Crystal; Symmetry; Functional; Sr-site bond length averaged over the 6 nearest neighbours [Å]
Pb4Se3SrTe2; Cm, no. 8; HSE06; 3.197